Computed values

Co segregant at the Al-terminated Rh(111)/α-Al$_{2}$O$_{3}$(0001) coincidence interface, minimum-energy site, areal solute density 1/0.75 nm⁻², commensurate 3:1 surface cells, θ = 30°, ε(Al$_{2}$O$_{3}$) = -2.2%, -2.2% / r²SCAN (remark: an idealized interface, with no sites tried inside the Al2O3; the host has moments that may be an artifact) / nearest Rh neighbor distance of the Co solute: 2.61 Å / μ$_{Hirshfeld}$(Co solute): 2.22 Bohr magnetons / V$_{Vor}$(Co solute): 13.2 Å3
interfacial Co in the Rh(111)/Ta-TaN(0001) coincidence interface (Ta-terminated TaN, WC structure type), minimum-energy site, areal solute density 1/1.00 nm⁻², commensurate 16:13 surface cells, θ = 13.9°, ε(TaN) = 1.5%, 1.5% / r²SCAN (remark: an idealized interface, with no sites tried inside the TaN) / nearest Rh neighbor distance of the Co solute: 2.58 Å / Co solute charge from Bader analysis: 0.46 e / μ$_{Hirshfeld}$(Co solute): 2.12 Bohr magnetons / V$_{Vor}$(Co solute): 13.4 Å3